DFT results

crystal & space group & system & functional & result \\
\hline
rhombohedral Lu$_2$Ni$_3$Ru & #166 & - & PBEsol+DMFT & max. long-lived d moment (PM state) 0.161 μ_B; instantaneous d-shell moment (maximum over sites) 1.484 μ_B; quasiparticle mass enhancement 1.372 \\
cubic Ru$_2$WZn & #225 & at 5 GPa & PBEsol+DMFT & max. long-lived d moment (PM state) 0.000 μ_B; instantaneous d-shell moment (maximum over sites) 1.458 μ_B; quasiparticle mass enhancement 1.065 \\
hexagonal Mo$_2$S$_8$TiW & #187 & - & PBEsol+DMFT & max. long-lived d moment (PM state) 0.048 μ_B; instantaneous d-shell moment (maximum over sites) 1.731 μ_B; quasiparticle mass enhancement 1.073 \\
Ti2CoN & Cmcm & - & PBEsol+DMFT & max. long-lived d moment (PM state) 0.212 μ_B; instantaneous d-shell moment (maximum over sites) 1.579 μ_B; quasiparticle mass enhancement 1.310 \\
C54 Al$_2$Ru & - & (100) plane strained biaxially by -0.5% & PBEsol+DMFT & max. long-lived d moment (PM state) 0.020 μ_B; instantaneous d-shell moment (maximum over sites) 1.400 μ_B \\
trigonal Co$_3$Fe$_2$Ge & #164 & -3% [0001] uniaxial strain, lateral dimensions fixed & PBEsol+DMFT & max. long-lived d moment (PM state) 2.532 μ_B; instantaneous d-shell moment (maximum over sites) 2.745 μ_B \\
tetragonal CoPt$_8$ & #139 & (001) plane strained biaxially by -0.75% & PBEsol+DMFT & max. long-lived d moment (PM state) 1.786 μ_B; instantaneous d-shell moment (maximum over sites) 1.998 μ_B \\
RbMoSeO6 & P312 & +2% uniaxial strain along [11-20] & PBEsol+DMFT & max. long-lived d moment (PM state) 0.207 μ_B; instantaneous d-shell moment (maximum over sites) 1.583 μ_B; quasiparticle mass enhancement 1.225 \\